Si vacancy defect near the (111) Si/SiO2 interface, 3.8 Å into the Si from interface 2, at a site bonded to 4 Si by HSE06 (remark: one site in one model) -> spin-only total magnetic moment of the supercell, charge state +1 1 μB, d_min(Si–Si) across the vacancy, q = +1 2.66 Å, Hirshfeld spin moment of the Si atom carrying the most spin, charge state +1 0.41 μB
SiO2 on Si0.75Ge0.25(110) strained to the silicon lattice, Si dangling bond (backed by three Si, a centre of the Pb family) with added Cl near the interface, 1.0 Å from interface 1 on the Si0.75Ge0.25 side by HSE06 (remark: one site in one model) -> spin-only total magnetic moment of the supercell, charge state 0 0.00 μB, distance from the Cl atom to its nearest bonded neighbor, Si, in the 0 charge state 2.066 Å, intrinsic atomic orbital (IAO) partial charge of Cl in charge state 0 -0.27 e